DFT results

crystal & system & theory & remark & log10 of the reaction rate per free site (s⁻¹) from the gas phase at 1 Torr and 100 °C & log10 of the reaction rate per free site (s⁻¹) from the gas phase at 1 Torr and 200 °C & log10 of the reaction rate per free site (s⁻¹) from the gas phase at 1 Torr and 300 °C & log10 of the reaction rate per free site (s⁻¹) from the gas phase at 1 Torr and 400 °C \\
\hline
α-cristobalite SiO₂(101) slab with 4.9 single Si–OH groups per square nanometer of surface & reaction Si-O-H* + SiCl4 → Si-O-SiCl3* + HCl (next cycle's ligand exchange; following O-H* + SiCl4 → O-SiCl3* + HCl and then O-SiCl3* + H2O → O-SiCl2(OH)* + HCl and then O-SiCl2(OH)* + H2O → O-SiCl(OH)2* + HCl and then O-SiCl(OH)2* + H2O → O-Si(OH)3* + HCl; the grafted Si is bonded to one O of the surface), computational cell spanning 1.63 nm^2 & transition-state theory on RPBE//r2SCAN+rVV10 & r2SCAN+rVV10 missed its lab check on barriers; a higher saddle may lie on the way & -15.9 & -12.4 & -10.0 & -8.4 \\